First-principles data

Task: estimate the GGA-PBEsol result for InGaAlSb₃ (P3m1) (+1.5% axial strain in the [1-100] direction).
Answer: unit cell dimension a 4.471 angstrom, lattice constant c 10.84 angstrom, density 5.158 g/cm^3, mean distance to the closest neighbouring atom 2.684 angstrom, shortest Sb–X distance (X in the first shell) 2.658 angstrom and maximum first-shell bond length around antimony 2.811 angstrom

Q: What does GGA-PBE give for ordered Ge₁.₅Si₁.₅N₄ (R3) (+1% (0001) biaxial strain)?
A: The unit cell dimension a is 9.540 angstrom, the lattice constant c is 5.774 angstrom, the density is 4.534 g/cm^3, the mean distance to the closest neighbouring atom is 1.784 angstrom, the shortest N–X distance (X in the first shell) is 1.748 angstrom and the maximum first-shell bond length around nitrogen is 1.883 angstrom.

Q: What does GGA-PBEsol give for SrMnCoAs₂ (I-4m2) (+1.6% (001) biaxial strain)?
A: The unit cell dimension a is 3.956 angstrom, the lattice constant c is 11.29 angstrom, the density is 6.608 g/cm^3, the mean distance to the closest neighbouring atom is 2.492 angstrom, the shortest As–X distance (X in the first shell) is 2.304 angstrom and the maximum first-shell bond length around arsenic is 2.304 angstrom.

Q: What does GGA-PBEsol give for lutetium fluoride (P-3m1) (at a pressure of 12 GPa) (remark: doubtful)?
A: The unit cell dimension a is 3.664 angstrom, the lattice constant c is 4.108 angstrom, the mean distance to the closest neighbouring atom is 2.120 angstrom, the shortest Lu–X distance (X in the first shell) is 2.054 angstrom and the maximum first-shell bond length around lutetium is 2.187 angstrom.

Q: What does GGA-PBEsol give for Pb3ZrHfSnO9 (Pm) (+1% uniaxial strain along [100])?
A: The unit cell dimension a is 5.972 angstrom, the lattice constant b is 4.102 angstrom, the lattice constant c is 9.180 angstrom, the density is 9.007 g/cm^3, the mean distance to the closest neighbouring atom is 2.101 angstrom and the shortest Hf–X distance (X in the first shell) is 1.989 angstrom.

Q: What does PBE+U give for BaLa3Ni2O8 (Amm2)?
A: The unit cell dimension a is 5.517 angstrom, the lattice constant b is 5.483 angstrom and the lattice constant c is 12.84 angstrom.

Q: What does GGA-PBEsol give for Fe₆GaSn (P4/mmm) (at a pressure of 10 GPa)?
A: The unit cell dimension a is 3.645 angstrom, the lattice constant c is 7.114 angstrom, the density is 9.198 g/cm^3, the mean distance to the closest neighbouring atom is 2.510 angstrom, the shortest Sn–X distance (X in the first shell) is 2.577 angstrom and the maximum first-shell bond length around tin is 2.607 angstrom.

Q: What does GGA-PBEsol give for YSc₂InN₄ (I-4m2) (-2% axial strain in the [001] direction)?
A: The unit cell dimension a is 4.653 angstrom, the lattice constant c is 9.056 angstrom, the density is 5.922 g/cm^3, the mean distance to the closest neighbouring atom is 2.215 angstrom, the shortest In–X distance (X in the first shell) is 2.328 angstrom and the maximum first-shell bond length around indium is 2.359 angstrom.

Q: What does GGA-PBEsol give for La2RuAlO6 (P4/mmm)?
A: The unit cell dimension a is 3.852 angstrom, the lattice constant c is 7.707 angstrom, the density is 7.285 g/cm^3, the mean distance to the closest neighbouring atom is 2.061 angstrom, the shortest Al–X distance (X in the first shell) is 1.852 angstrom and the maximum first-shell bond length around aluminum is 1.926 angstrom.

Q: What does GGA-PBE give for ordered In₀.₂₅Ga₀.₇₅N (Pm)?
A: The unit cell dimension a is 5.384 angstrom, the lattice constant b is 3.301 angstrom, the lattice constant c is 5.754 angstrom, the density is 6.171 g/cm^3, the mean distance to the closest neighbouring atom is 1.986 angstrom and the cell angle beta (conventional cell) is 90.09 deg.

Q: What does GGA-PBEsol give for Mg2CdGe3O6 (Cm) (at 3 GPa)?
A: The unit cell dimension a is 13.27 angstrom, the lattice constant b is 3.032 angstrom, the lattice constant c is 7.790 angstrom, the density is 5.053 g/cm^3, the mean distance to the closest neighbouring atom is 1.943 angstrom and the shortest Ge–X distance (X in the first shell) is 1.883 angstrom.

Task: estimate the GGA-PBEsol result for tetragonal Ru₂Sn₃.
Answer: unit cell dimension a 6.161 angstrom, lattice constant c 9.896 angstrom, density 9.872 g/cm^3 and mean distance to the closest neighbouring atom 2.580 angstrom
Measurements on Ru2Sn3 (P-4c2) find a = 6.178 Å (tetragonal Ru2Sn3 type, 298 K).

Q: What does GGA-PBE give for cubic PTO (Pm-3m) (at a pressure of 6 GPa)?
A: The unit cell dimension a is 3.926 angstrom, the density is 8.316 g/cm^3, the mean distance to the closest neighbouring atom is 2.126 angstrom, the shortest Ti–X distance (X in the first shell) is 1.963 angstrom, the maximum first-shell bond length around titanium is 1.963 angstrom and the change in cell volume is -3.189 %.
When PbTiO3 (P4mm) at ambient pressure is measured, the density is 7.9 g/cm³ (single crystal). When PbTiO3 (cubic, Pm-3m) at ambient pressure is measured, a = 3.97 Å.

Q: What does GGA-PBEsol give for GeSi2 (Cm) (-0.75% biaxial strain in the (001) plane)?
A: The unit cell dimension a is 20.24 angstrom, the lattice constant b is 3.873 angstrom, the lattice constant c is 6.777 angstrom, the density is 3.430 g/cm^3, the mean distance to the closest neighbouring atom is 2.365 angstrom and the shortest Ge–X distance (X in the first shell) is 2.383 angstrom.

Q: What does GGA-PBEsol give for ordered CdS₀.₈Se₀.₂ (Cm)?
A: The unit cell dimension a is 13.81 angstrom, the lattice constant b is 4.163 angstrom, the lattice constant c is 10.20 angstrom, the density is 5.009 g/cm^3, the mean distance to the closest neighbouring atom is 2.537 angstrom and the cell angle beta (conventional cell) is 119.5 deg.

Q: What does GGA-PBEsol give for GeSiO4 (Pc) (+1% uniaxial strain along [010])?
A: The unit cell dimension a is 5.030 angstrom, the lattice constant b is 7.130 angstrom, the lattice constant c is 5.145 angstrom, the density is 2.964 g/cm^3, the mean distance to the closest neighbouring atom is 1.666 angstrom and the shortest O–X distance (X in the first shell) is 1.619 angstrom.

Task: estimate the PBE+U result for Mg7Dy10Eu3Fe4 (R3m).
Answer: unit cell dimension a 9.528 angstrom and lattice constant c 24.39 angstrom

Task: estimate the LDA result for In4PAsSb2 (I-4).
Answer: unit cell dimension a 6.205 angstrom, lattice constant c 12.33 angstrom, density 5.658 g/cm^3 and mean distance to the closest neighbouring atom 2.616 angstrom

Q: What does GGA-PBEsol give for Mg₄S₂SeTe (Cmmm)?
A: The unit cell dimension a is 7.721 angstrom, the lattice constant b is 10.88 angstrom, the lattice constant c is 3.860 angstrom, the density is 3.767 g/cm^3 and the mean distance to the closest neighbouring atom is 2.693 angstrom.

Task: estimate the PBE+D3(BJ) result for MoReSe₄ (P-6m2).
Answer: unit cell dimension a 3.264 angstrom, lattice constant c 12.63 angstrom, density 8.522 g/cm^3 and mean distance to the closest neighbouring atom 2.527 angstrom

Task: estimate the GGA-PBEsol result for Cu₃Al₂ (C2/m) (+1% (001) biaxial strain).
Answer: unit cell dimension a 8.714 angstrom, lattice constant b 2.935 angstrom, lattice constant c 6.350 angstrom, density 6.356 g/cm^3, mean distance to the closest neighbouring atom 2.529 angstrom and shortest Cu–X distance (X in the first shell) 2.529 angstrom
As measured, unstrained Cu3Al2 (δ) has a density of 6.25 g/cm³.

Q: What does GGA-PBE give for Cs₄GaNbBr₁₂ (R-3m) (-0.5% axial strain in the [1-100] direction)?
A: The unit cell dimension a is 7.898 angstrom, the lattice constant c is 39.08 angstrom, the density is 3.888 g/cm^3, the mean distance to the closest neighbouring atom is 2.807 angstrom, the shortest Ga–X distance (X in the first shell) is 2.596 angstrom and the maximum first-shell bond length around gallium is 2.600 angstrom.

Task: estimate the GGA-PBE result for ordered Ba₀.₅Sr₀.₅Al₄ (Cmmm) (+1.6% axial strain in the [100] direction).
Answer: unit cell dimension a 6.489 angstrom, lattice constant b 11.25 angstrom, lattice constant c 6.372 angstrom, density 3.147 g/cm^3, mean distance to the closest neighbouring atom 2.838 angstrom and shortest Sr–X distance (X in the first shell) 3.452 angstrom

Q: What does PBE+U give for Li₂Ag₃FeF₈ (R-3m)?
A: The unit cell dimension a is 6.030 angstrom and the lattice constant c is 18.37 angstrom.